DFT results

KHBr₂ in R3̄m by HSE06 hybrid DFT => elastic tensor component C33 20.24 GPa, elastic tensor component C44 1.16 GPa, ν_VRH 0.411, longitudinal sound speed in the polycrystalline material 2.299 km/s, S-wave velocity of the polycrystalline material 0.894 km/s, ΘD (elastic) 90.22 K
Zr₄CuIn₃ in P4/mmm, lattice fixed to that of Zr₄AuIn₃ by r2SCAN meta-GGA => elastic tensor component C33 139.7 GPa, elastic tensor component C44 55.61 GPa, ν_VRH 0.285, longitudinal sound speed in the polycrystalline material 4.512 km/s, S-wave velocity of the polycrystalline material 2.474 km/s, ΘD (elastic) 296.2 K
Ba4SbTe2Br in I4/mmm by DFT (PBEsol) => elastic tensor component C33 61.75 GPa, elastic tensor component C44 9.93 GPa, ν_VRH 0.262, longitudinal sound speed in the polycrystalline material 3.159 km/s, S-wave velocity of the polycrystalline material 1.793 km/s, ΘD (elastic) 172.0 K
TaTiW2Co8 in P3m1 by r2SCAN meta-GGA => elastic tensor component C33 482.1 GPa, elastic tensor component C44 84.81 GPa, ν_VRH 0.310, longitudinal sound speed in the polycrystalline material 5.969 km/s, S-wave velocity of the polycrystalline material 3.130 km/s, ΘD (elastic) 456.6 K
CIN in R3m by DFT-LDA => elastic tensor component C33 184.7 GPa, elastic tensor component C44 3.43 GPa, ν_VRH 0.260
BaLa₄Y₄ in I4/mmm, lattice fixed to that of BaEu₄Y₄ by DFT (PBEsol) => elastic tensor component C33 46.29 GPa, elastic tensor component C44 28.32 GPa, ν_VRH 0.227, longitudinal sound speed in the polycrystalline material 3.098 km/s, S-wave velocity of the polycrystalline material 1.842 km/s, ΘD (elastic) 186.2 K
Hf₂V₂C₃N in R3̄m by DFT (PBEsol) => elastic tensor component C33 466.4 GPa, elastic tensor component C44 210.7 GPa, ν_VRH 0.236, longitudinal sound speed in the polycrystalline material 7.114 km/s, S-wave velocity of the polycrystalline material 4.184 km/s, ΘD (elastic) 634.6 K
Ta₄SnC₂As in P6̄m2 by DFT (PBEsol) => elastic tensor component C33 312.1 GPa, elastic tensor component C44 132.2 GPa, ν_VRH 0.294, longitudinal sound speed in the polycrystalline material 5.018 km/s, S-wave velocity of the polycrystalline material 2.711 km/s, ΘD (elastic) 368.0 K
Ni₂InCuSn₄ in P3̄m1 by DFT (PBEsol) => elastic tensor component C33 157.3 GPa, elastic tensor component C44 46.09 GPa, ν_VRH 0.304, longitudinal sound speed in the polycrystalline material 4.164 km/s, S-wave velocity of the polycrystalline material 2.211 km/s, ΘD (elastic) 273.7 K
ordered Sr₂Zn₀.₅Cd₀.₅Ge₂OS₆ in P4̄ by r2SCAN meta-GGA => elastic tensor component C33 83.83 GPa, elastic tensor component C44 18.00 GPa, ν_VRH 0.298, longitudinal sound speed in the polycrystalline material 4.599 km/s, S-wave velocity of the polycrystalline material 2.467 km/s, ΘD (elastic) 285.7 K
Li2ThN2 in P-3m1 by HSE06 hybrid DFT => elastic tensor component C33 196.5 GPa, elastic tensor component C44 60.25 GPa, ν_VRH 0.268, longitudinal sound speed in the polycrystalline material 5.512 km/s, S-wave velocity of the polycrystalline material 3.103 km/s, ΘD (elastic) 439.0 K
VMn4Mo5 in P4/mmm by DFT (PBEsol) => elastic tensor component C33 400.5 GPa, elastic tensor component C44 88.20 GPa, ν_VRH 0.359, longitudinal sound speed in the polycrystalline material 6.433 km/s, S-wave velocity of the polycrystalline material 3.014 km/s, ΘD (elastic) 428.5 K
ordered In₀.₅Ga₀.₅Se in P3m1 by HSE06+D3 => elastic tensor component C33 20.81 GPa, elastic tensor component C44 4.68 GPa, ν_VRH 0.229
IrCu₄Ag₄ in I4/mmm by DFT (PBEsol) => elastic tensor component C33 205.6 GPa, elastic tensor component C44 70.87 GPa, ν_VRH 0.367, longitudinal sound speed in the polycrystalline material 4.376 km/s, S-wave velocity of the polycrystalline material 2.008 km/s, ΘD (elastic) 279.1 K
Nb₃Mo₃GaGe in R3 by r2SCAN meta-GGA => elastic tensor component C33 332.2 GPa, elastic tensor component C44 119.9 GPa, ν_VRH 0.284, longitudinal sound speed in the polycrystalline material 6.213 km/s, S-wave velocity of the polycrystalline material 3.412 km/s, ΘD (elastic) 449.2 K
Ca₄Fe₄P₄CN₃ in I4mm by DFT (PBEsol) => elastic tensor component C33 272.7 GPa, elastic tensor component C44 80.39 GPa, ν_VRH 0.254, longitudinal sound speed in the polycrystalline material 7.558 km/s, S-wave velocity of the polycrystalline material 4.339 km/s, ΘD (elastic) 605.5 K
Pt₅PbGe in P4/mmm by HSEsol => elastic tensor component C33 302.6 GPa, elastic tensor component C44 72.14 GPa, ν_VRH 0.350, longitudinal sound speed in the polycrystalline material 4.161 km/s, S-wave velocity of the polycrystalline material 1.999 km/s, ΘD (elastic) 263.9 K
RbZnInCl₆ in P312 by DFT (PBEsol) => elastic tensor component C33 19.70 GPa, elastic tensor component C44 7.46 GPa, ν_VRH 0.321, longitudinal sound speed in the polycrystalline material 3.147 km/s, S-wave velocity of the polycrystalline material 1.615 km/s, ΘD (elastic) 175.3 K
Nb₃Si₂ in P4/mbm by DFT (PBEsol) => elastic tensor component C33 304.6 GPa, elastic tensor component C44 139.0 GPa, ν_VRH 0.257, longitudinal sound speed in the polycrystalline material 7.159 km/s, S-wave velocity of the polycrystalline material 4.097 km/s, ΘD (elastic) 542.3 K
PtNi₂CuRu₄ in P4mm by r2SCAN meta-GGA => elastic tensor component C33 317.8 GPa, elastic tensor component C44 178.3 GPa, ν_VRH 0.313, longitudinal sound speed in the polycrystalline material 5.803 km/s, S-wave velocity of the polycrystalline material 3.029 km/s, ΘD (elastic) 431.3 K
NbRu₃ in P6₃/mmc by DFT (PBEsol) => elastic tensor component C33 497.9 GPa, elastic tensor component C44 122.6 GPa, ν_VRH 0.349, longitudinal sound speed in the polycrystalline material 6.080 km/s, S-wave velocity of the polycrystalline material 2.929 km/s, ΘD (elastic) 403.9 K
Mn2N in P63/mmc by DFT (PBEsol) => elastic tensor component C33 731.1 GPa, elastic tensor component C44 178.9 GPa, ν_VRH 0.256, longitudinal sound speed in the polycrystalline material 8.808 km/s, S-wave velocity of the polycrystalline material 5.046 km/s, ΘD (elastic) 818.6 K
Hf₈Ru₃Pt in P4/mmm by r2SCAN meta-GGA => elastic tensor component C33 217.2 GPa, elastic tensor component C44 78.72 GPa, ν_VRH 0.294, longitudinal sound speed in the polycrystalline material 4.246 km/s, S-wave velocity of the polycrystalline material 2.295 km/s, ΘD (elastic) 287.6 K
CaWO4 in I41/a by r2SCAN meta-GGA => elastic tensor component C33 135.6 GPa, elastic tensor component C44 34.23 GPa, ν_VRH 0.305, longitudinal sound speed in the polycrystalline material 4.721 km/s, S-wave velocity of the polycrystalline material 2.501 km/s, ΘD (elastic) 353.2 K; vs experiment: C33 = 125 GPa (scheelite, single crystal, 298 K), C44 = 33.609 GPa (single crystal), Poisson's ratio = 0.299 (tetragonal, 293 K, Hill average of single-crystal elastic constants), longitudinal speed of sound = 4.697 km/s (tetragonal, 293 K, Hill average of measured adiabatic single-crystal elastic constants), transverse speed of sound = 2.465 km/s (tetragonal, 295 K, Hill average of single-crystal elastic constants), Debye temperature = 349.5 K (tetragonal, 293 K, from elastic constants, Hill average of single-crystal elastic constants)